First-principles data

Mn7Si [Fm-3m] by r2SCAN => volume 14.2 Å³/atom